Simulation summary

ZrVAt6 in P-31m | r2SCAN+rVV10 | magnitude of the V quadrupole coupling constant 0.595 MHz | highest NQR transition frequency for V 0.127 MHz | At-site Vzz -56.6 ×10²¹ V/m² | ηQ(At) 0.60
Li2Hf(BO3)2 in P-3 | r2SCAN+rVV10 | magnitude of the Hf quadrupole coupling constant 626 MHz | highest NQR transition frequency for Hf 134 MHz | B-site Vzz 2.69 ×10²¹ V/m² | ηQ(B) 0.00 | magnitude of the B quadrupole coupling constant 2.64 MHz | highest NQR transition frequency for B 1.32 MHz